DFT results

| formula | symmetry | functional | remark | excess enthalpy over a mechanical mixture of F-43m KBaP and F-43m KBaAs [meV per atom] |
|---|---|---|---|---|
| Ba4K4As3P | P-43m | HSE06 | doubtful: it includes the strain energy of another functional's geometry | 0.603 |